sapphire (alumina), Ag interstitial, overall spin moment 1 μB when the defect charge is 0, 0 μB when it is -1, metastable arrangement when it is 0 by DD-r2SCAN (remark: one charge is never the lowest (negative U); such values missed their lab check) -> Franck–Condon energy E_FC in final charge state 0, from the ground-state geometry of initial charge state -1 2.01 eV, HR factor, q = 0, starting at the q = -1 geometry 60, effective harmonic phonon energy of the q = 0 potential energy curve in the 0/-1 configuration coordinate diagram 29 meV, Franck–Condon energy E_FC in final charge state -1, from the ground-state geometry of initial charge state 0 1.94 eV, HR factor, q = -1, starting at the q = 0 geometry 39, effective harmonic phonon energy of the q = -1 potential energy curve in the 0/-1 configuration coordinate diagram 44 meV
4H-silicon carbide (#186), defect pair of C on the Si site and Mg on the Si site, both on k sites of Si, spin moment 1 μB in charge state -1 and 0 μB in charge state -2 by HSE06 (remark: such values missed their lab check) -> Franck–Condon energy E_FC in final charge state -1, from the ground-state geometry of initial charge state -2 0.40 eV, HR factor, q = -1, starting at the q = -2 geometry 5.5, effective harmonic phonon energy of the q = -1 potential energy curve in the -1/-2 configuration coordinate diagram 65 meV, Franck–Condon energy E_FC in final charge state -2, from the ground-state geometry of initial charge state -1 0.45 eV, HR factor, q = -2, starting at the q = -1 geometry 5.7, effective harmonic phonon energy of the q = -2 potential energy curve in the -1/-2 configuration coordinate diagram 73 meV
monoclinic HfO2 (P21/c), Lu on Hf's site next to a vacancy of O, on the O site with 3 Hf neighbours at a mean 2.08 Å, net spin 1 μB at charge 0 and 0 μB at charge -1 by r2SCAN (remark: such values missed their lab check) -> Franck–Condon energy E_FC in final charge state 0, from the ground-state geometry of initial charge state -1 0.92 eV, HR factor, q = 0, starting at the q = -1 geometry 29, effective harmonic phonon energy of the q = 0 potential energy curve in the 0/-1 configuration coordinate diagram 25 meV, Franck–Condon energy E_FC in final charge state -1, from the ground-state geometry of initial charge state 0 0.85 eV, HR factor, q = -1, starting at the q = 0 geometry 27, effective harmonic phonon energy of the q = -1 potential energy curve in the 0/-1 configuration coordinate diagram 24 meV
rutile titanium dioxide (#136), Mn on the Ti site, net spin moment: 4 μB for charge +1, 3 μB for charge 0 by HISS (remark: the same atoms are lower as another defect; depends on the cell's size; from an extrapolated curve; such values missed their lab check) -> Franck–Condon energy E_FC in final charge state +1, from the ground-state geometry of initial charge state 0 1.38 eV, HR factor, q = +1, starting at the q = 0 geometry 34
IGZO (#10), defect pair of a native O interstitial and a native O interstitial, cation-ordered structure, total magnetic moment 1 μB for q = +1 and 0 μB for q = 0 by HSE06 (remark: one charge is never the lowest (negative U); the pair isn't bound at some charges; such values missed their lab check) -> Franck–Condon energy E_FC in final charge state 0, from the ground-state geometry of initial charge state +1 1.76 eV
wurtzite aluminum nitride, W on the Al site, net spin moment: 2 μB for charge +1, 3 μB for charge 0 by r2SCAN (remark: the spin is unsure; such values missed their lab check) -> Franck–Condon energy E_FC in final charge state +1, from the ground-state geometry of initial charge state 0 1.15 eV, HR factor, q = +1, starting at the q = 0 geometry 41, effective harmonic phonon energy of the q = +1 potential energy curve in the +1/0 configuration coordinate diagram 24 meV, Franck–Condon energy E_FC in final charge state 0, from the ground-state geometry of initial charge state +1 0.81 eV, HR factor, q = 0, starting at the q = +1 geometry 30, effective harmonic phonon energy of the q = 0 potential energy curve in the +1/0 configuration coordinate diagram 22 meV
c-indium oxide, Te on the O site, net spin moment: 0 μB for charge +4, 1 μB for charge +3 by DD-r2SCAN (remark: it has rearranged away from the named sites; one charge is never the lowest (negative U); from an extrapolated curve; such values missed their lab check) -> Franck–Condon energy E_FC in final charge state +3, from the ground-state geometry of initial charge state +4 1.19 eV, HR factor, q = +3, starting at the q = +4 geometry 47
alpha-quartz silica (#154), F interstitial, net spin moment: 1 μB for charge 0, 0 μB for charge -1 by HSE06 (remark: such values missed their lab check) -> Franck–Condon energy E_FC in final charge state 0, from the ground-state geometry of initial charge state -1 1.28 eV, HR factor, q = 0, starting at the q = -1 geometry 41, effective harmonic phonon energy of the q = 0 potential energy curve in the 0/-1 configuration coordinate diagram 25 meV, Franck–Condon energy E_FC in final charge state -1, from the ground-state geometry of initial charge state 0 2.02 eV, HR factor, q = -1, starting at the q = 0 geometry 55, effective harmonic phonon energy of the q = -1 potential energy curve in the 0/-1 configuration coordinate diagram 33 meV